Simulation summary

1. dimer-reconstructed Si(100)-(2×1) surface with each dimer atom capped by one H, etch step (*Si)2(*SiH)SiF + H2O2(g) → (*Si)2SiF(OH) + *SiH(OH) (H2O2 breaking the Si-Si dimer bond), in-plane supercell area: 1.18 nm2: transition-state theory on HSE06-D3(BJ)//r2SCAN+rVV10 (remark: r2SCAN+rVV10 missed its lab check on barriers; a higher saddle may lie on the way; a lower path may exist; a structure isn't fully relaxed; other bonds change too) base-10 logarithm of the forward rate per unoccupied site in s⁻¹, from the gas at 1 Torr, 25 °C -21.9, base-10 logarithm of the forward rate per unoccupied site in s⁻¹, from the gas at 1 Torr, 250 °C -11.7, base-10 logarithm of the forward rate per unoccupied site in s⁻¹, from the gas at 1 Torr, 600 °C -6.0
2. α-cristobalite SiO2(101) with 4.9 single silanols per nm², reaction O-H* + SiH3(NSi2H6) → O-SiH2(NSi2H6)* + H2 (first ligand exchange), 1.63 nm² cell: transition-state theory on HSE06-D3(BJ)//r2SCAN+rVV10 with a CCSD(T) cluster correction (remark: r2SCAN+rVV10 missed its lab check on barriers) log10 of the gas-surface reaction rate per available site (s⁻¹) at a reactant partial pressure of 1 Torr and 100 °C -13.5, log10 of the gas-surface reaction rate per available site (s⁻¹) at a reactant partial pressure of 1 Torr and 200 °C -10.7, log10 of the gas-surface reaction rate per available site (s⁻¹) at a reactant partial pressure of 1 Torr and 300 °C -8.9, log10 of the gas-surface reaction rate per available site (s⁻¹) at a reactant partial pressure of 1 Torr and 400 °C -7.6, log10(k/s⁻¹) from the adsorbed state at 100 °C -9.6, log10(k/s⁻¹) from the adsorbed state at 200 °C -5.2